monoclinic HfGe2SiO8 (C2, no. 5)
functional: rSCAN
remark: doubtful: it includes the strain energy of another functional's geometry
enthalpy of formation: -2.4 eV per atom